{"formula": "TiSi2", "sg": "Cmcm", "case": "O trapped at a vacancy of Ti", "xc": "RPBE on rescaled r²SCAN geometries", "remark": "not checked against measurements", "log₁₀ cv for 50% O trapping at 100 °C (cv in vacancies per host atom)": -14.7, "log₁₀ cv for 50% O trapping at 400 °C (cv in vacancies per host atom)": -8.5, "log₁₀ cv for 50% O trapping at 800 °C (cv in vacancies per host atom)": -5.7}
{"formula": "amorphous In-Ga-Zn-O (In:Ga:Zn = 3:1:2)", "case": "O atom (of a hydroxyl; neighbours Zn at 2.01 Å (which has 5 O), Zn at 2.04 Å (4 O), Zn at 2.08 Å (5 O); H at 1.007 Å; 1.01 Å from the defect) at interstitial H (charge +1; as a hydroxyl; nearest metals Zn at 2.3 Å, Zn at 2.3 Å, Zn at 2.5 Å, In at 2.6 Å and In at 2.7 Å), 1 eV broadening, energy scale calibrated to ZnO's measured peak", "xc": "r²SCAN with half a core hole", "remark": "not checked against measurements; a learned potential made the glass", "O K-edge XANES peak cross-section (only peak) [Mb]": 1.43}
{"formula": "Ga-doped wurtzite Zn0.67Mg0.33O with Ga on 12.5% of cation sites and charge-compensating vacancies on 6.25% of cation sites", "case": "stress-free, one quasi-random Zn23Mg16Ga6O48 cell, single domain", "xc": "PBEsol", "remark": "not checked against measurements", "piezoelectric stress coefficient e33 [C/m²]": 1.68, "piezoelectric stress coefficient e31 [C/m²]": -0.65, "piezoelectric stress coefficient e15 [C/m²]": -0.40, "e31,f piezoelectric coefficient of a substrate-clamped film [C/m²]": -1.76}
{"formula": "vacuum-separated HfO2 (-101) slab containing 8 cation layers and constructed from the monoclinic structure (space group P21/c)", "case": "with 1 × (O replaced by NH) on each face per 35 Å² cell", "xc": "HSE06 on r²SCAN+rVV10 geometries", "remark": "not checked against measurements; sensitive to the arrangement of H; the k-mesh can miss a band edge", "mean ionization potential (IP) of the top and bottom surfaces [eV]": 6.20, "EA (average of both surfaces) [eV]": 1.47, "calculated electronic band gap (counting any surface states) [eV]": 4.72}
{"formula": "interstitial-type O defect near the boundary of non-crystalline HfO2 on non-crystalline In3GaZn2O8", "case": "1.8 Å into the amorphous In3GaZn2O8 from interface 1, bonded to 1 Hf + 1 In + 1 O at charge +2, bonded to 2 Hf + 1 Zn at charge -2", "xc": "HISS", "remark": "one site in one model; one charge is only metastable; the glass itself may hold the carrier; its depth differs with its charge; the same calculation in HSE06 missed its lab check", "Et − Ev (+2/+1), a-In3GaZn2O8 [eV]": -0.15}
{"formula": "ordered Hf0.5Zr0.5O2", "sg": "Pc", "case": "V_O-V_Zr complex, polar orthorhombic phase, Hf and Zr in alternate (001) planes, charge -3, spin 1/2, on the O site with 1 Hf and 2 Zr at a mean 2.11 Å, about C1 symmetry, nucleus: O with 2 Hf at 2.13 to 2.22 Å and 2 Zr at 2.13 to 2.33 Å, 2.13 Å from the atom with the most spin", "xc": "r²SCAN on HSE06 geometries", "remark": "in a test radical the isotropic part was over 25% off the all-electron value", "a_iso(¹⁷O) [MHz]": -19.4, "¹⁷O anisotropic HFCC A_aniso (A∥ = A_iso + 2A_aniso) [MHz]": -5.74}
{"formula": "Si(100)-(2×1), with one Cl on each dimer atom", "case": "etch step (*O)(*Si)(*SiCl)SiCl + Cl2(g) → (*O)(*Si)SiCl2 + *SiCl2 (Cl2 breaking the Si-Si dimer bond; O inserted in one of its back bonds), 1.18 nm² cell", "xc": "r²SCAN+rVV10", "Si-Cl distance at the transition state (a bond that the reaction forms, shorter of two) [Å]": 2.64, "Si-Cl distance at the transition state (a bond that the reaction forms, longer of two) [Å]": 4.58, "TS bond distance of the Cl–Cl bond cleaved in the reaction [Å]": 2.14, "TS bond distance of the Si–Si bond cleaved in the reaction [Å]": 2.64}
{"formula": "reaction RuCp2(g) + 25/2 O2(g) → Ru(s) + 10 CO2(g) + 5 H2O(g)", "xc": "ωB97M-V with measured sublimation enthalpies", "remark": "this method missed its lab check", "reaction enthalpy at 298 K [eV]": -54.68}